First-principles data

Ta3Nb (Fm-3m) was studied in r²SCAN, where its DOS at E_F with SOC equals 1.31 per eV per atom and its cohesive energy with SOC equals 7.22 eV per atom.

the hafnium ruthenium telluride Hf8RuTe6 (Pmmn) was studied in r²SCAN, where its DOS at E_F with SOC equals 0.46 per eV per atom.